We ran PBEsol on Mn2AuN (R-3m) and found that its softest optical mode frequency at q = 0 (negative if unstable) is 83.52 cm^-1.

We ran PBEsol on ordered Cs0.5K0.5NaTe (P-3m1) and found that its softest optical mode frequency at q = 0 (negative if unstable) is 44.09 cm^-1, its average ε∞ is 4.450 and its mean long-wavelength refractive index is 2.110.

When Pd5Ag4 (I4/mmm) is calculated with EAM (force field), the softest optical mode frequency at q = 0 (negative if unstable) is 89.94 cm^-1.

When Ta2VFe3 (P63/mmc) is calculated with PBEsol, the softest optical mode frequency at q = 0 (negative if unstable) is 67.03 cm^-1.

We ran MACE-MPA-0 (machine-learned potential) on Fe2Co3Ni2 (C2/m) and found that its softest optical mode frequency at q = 0 (negative if unstable) is 139.4 cm^-1.

When Zr6PdSe2 (P-62m) is calculated with PBEsol, the softest optical mode frequency at q = 0 (negative if unstable) is 91.45 cm^-1.

When BaScIrO6 (P312) is calculated with PBEsol, the softest optical mode frequency at q = 0 (negative if unstable) is 83.48 cm^-1.

When Sr2IrGa2 (C2/m) is calculated with PBEsol, the softest optical mode frequency at q = 0 (negative if unstable) is 51.71 cm^-1.

When Ta5Co (C2/m) is calculated with MACE-MPA-0 (machine-learned potential), the softest optical mode frequency at q = 0 (negative if unstable) is 83.86 cm^-1.

We ran LDA on CaPb4S5 (Immm) and found that its softest optical mode frequency at q = 0 (negative if unstable) is 44.88 cm^-1.

We ran PET-MAD-S 1.6 (machine-learned potential) on Cd2HgS2Se (Imm2) and found that its softest optical mode frequency at q = 0 (negative if unstable) is 24.23 cm^-1.

We ran SevenNet-l3i5 (machine-learned potential) on HfTeH2 (R3m) and found that its softest optical mode frequency at q = 0 (negative if unstable) is 101.8 cm^-1.

When Sc2RuBi (P4/mmm) is calculated with MACE-MPA-0 (machine-learned potential), the softest optical mode frequency at q = 0 (negative if unstable) is 42.09 cm^-1.

We ran MACE-MPA-0 (machine-learned potential) on InPd4Sb3 (Imm2) and found that its softest optical mode frequency at q = 0 (negative if unstable) is 56.42 cm^-1.

When FePtNi2 (I4/mmm) is calculated with PET-OMat-S (machine-learned potential), the softest optical mode frequency at q = 0 (negative if unstable) is 169.9 cm^-1.

We ran EAM (force field) on Pt2AuAg3 (P-3m1) and found that its softest optical mode frequency at q = 0 (negative if unstable) is 54.91 cm^-1.

When ordered In0.6Al0.4P0.2Sb0.8 (Cm) is calculated with MACE-MPA-0 (machine-learned potential), the softest optical mode frequency at q = 0 (negative if unstable) is 39.56 cm^-1.

We ran PBEsol on CaNi2Cu4 (I4/mmm) and found that its softest optical mode frequency at q = 0 (negative if unstable) is 111.3 cm^-1.

We ran PBEsol on ordered Ba0.5Sr0.25Ca0.25 (R3m) and found that its softest optical mode frequency at q = 0 (negative if unstable) is 24.09 cm^-1.

We ran PBEsol on ordered In0.6Ga0.4Te (I4/mmm) and found that its softest optical mode frequency at q = 0 (negative if unstable) is 26.47 cm^-1.

We ran PBEsol on Fe2Ir (C2/m) (remark: doubtful: it relaxed to a cell whose proportions differ from the given one's by over 8%) and found that its softest optical mode frequency at q = 0 (negative if unstable) is 75.93 cm^-1.

We ran PBEsol on Pd2NiTe4 (C2/m) and found that its softest optical mode frequency at q = 0 (negative if unstable) is 50.89 cm^-1.

We ran PBEsol on Cs2NaTiBr6 (Fm-3m) and found that its softest optical mode frequency at q = 0 (negative if unstable) is 19.49 cm^-1.

When LaRuIrP2 (P4/nmm) is calculated with PBEsol, the softest optical mode frequency at q = 0 (negative if unstable) is 88.77 cm^-1.

We ran PET-OMAD-S (machine-learned potential) on MgAg3In3 (R-3) and found that its softest optical mode frequency at q = 0 (negative if unstable) is 39.01 cm^-1.

When NaLiTe (P4/nmm) is calculated with PBEsol, the softest optical mode frequency at q = 0 (negative if unstable) is 69.50 cm^-1.

When Pd8InAl2 (C2/m) is calculated with PBEsol, the softest optical mode frequency at q = 0 (negative if unstable) is 78.98 cm^-1.

When Ti3Ni2Si4 (C2/m) is calculated with MACE-MPA-0 (machine-learned potential), the softest optical mode frequency at q = 0 (negative if unstable) is 117.2 cm^-1.

When Ti2PdNi2 (P4/mbm) is calculated with MACE-MPA-0 (machine-learned potential), the softest optical mode frequency at q = 0 (negative if unstable) is 80.38 cm^-1.

When Zr3NbC2N2 (P-6m2) is calculated with PET-OMat-S (machine-learned potential), the softest optical mode frequency at q = 0 (negative if unstable) is 112.3 cm^-1.

When Sb5Se8 (F-43m) is calculated with PBEsol, the softest optical mode frequency at q = 0 (negative if unstable) is 35.82 cm^-1.

When SrMgZn (P-6m2) is calculated with PBEsol, the softest optical mode frequency at q = 0 (negative if unstable) is 86.51 cm^-1.